{"formula": "phosphorus-doped β-Ga2O3 (C2/m) at a doping level of 6.3×10²⁰ cm⁻³ (1.67% of the gallium sites)", "case": "ordered neutral dopants, site CN = 4 (O neighbors), undoped-host lattice (r2SCAN), site sym. m, w/o SOC", "xc": "TASK on r2SCAN geometries", "remark": "the same calculation in HSE06 missed its lab check", "calculated change in the band gap (undoped host with as many electrons in jellium) [eV]": -0.045, "rise of the absorption edge (undoped host with as many electrons in jellium) [eV]": 1.110, "optical effective mass (undoped host with as many electrons in jellium) [m_e]": 0.465, "unscreened plasma energy (undoped host with as many electrons in jellium) [eV]": 1.94}
{"formula": "Si-doped GaP (F-43m, 3.9×10²⁰ cm⁻³, 1.56% of P sites substituted)", "case": "periodic neutral impurities, r2SCAN lattice of the undoped host, spin-orbit coupling neglected", "xc": "LAK on r2SCAN geometries", "remark": "the same calculation in HSE06 missed its lab check", "calculated change in the band gap (undoped host with as many holes in jellium) [eV]": 0.011, "optical effective mass (undoped host with as many holes in jellium) [m_e]": 0.474, "unscreened plasma energy (undoped host with as many holes in jellium) [eV]": 1.06}
{"formula": "InGaZnO4:Si (R3m) at a doping concentration of 4.9×10²⁰ cm⁻³ (4% of Zn replaced)", "case": "crystalline, Ga and Zn in distinct layers, ordered neutral dopants, lattice constants fixed at pristine r2SCAN values, dopant site symmetry m, SOC neglected", "xc": "TASK on r2SCAN geometries", "remark": "the same calculation in HSE06 missed its lab check", "calculated change in the band gap (undoped host with as many electrons in jellium) [eV]": -0.027, "rise of the absorption edge (undoped host with as many electrons in jellium) [eV]": 1.041, "optical effective mass (undoped host with as many electrons in jellium) [m_e]": 0.417, "unscreened plasma energy (undoped host with as many electrons in jellium) [eV]": 1.80}
{"formula": "Mg-doped InSb (F-43m, 2.3×10²⁰ cm⁻³, 1.56% of In sites substituted)", "case": "neutral dopant repeated periodically, cell clamped at the dopant-free r2SCAN+rVV10 lattice, SO coupling ignored", "xc": "LAK on r2SCAN geometries", "remark": "the same calculation in HSE06 missed its lab check", "calculated change in the band gap (undoped host with as many holes in jellium) [eV]": -0.001, "rise of the absorption edge (undoped host with as many holes in jellium) [eV]": 0.268, "optical effective mass (undoped host with as many holes in jellium) [m_e]": 0.371, "unscreened plasma energy (undoped host with as many holes in jellium) [eV]": 0.915}
{"formula": "Te-substituted GaAlAs2 (P-4m2, 6.25% of the As sublattice, dopant concentration 1.4×10²¹ cm⁻³)", "case": "ordered alloy supercell, periodic charge-neutral doping, pristine r2SCAN lattice constants, SOC not included", "xc": "LAK on r2SCAN geometries", "remark": "the same calculation in HSE06 missed its lab check", "calculated change in the band gap (undoped host with as many electrons in jellium) [eV]": -0.005}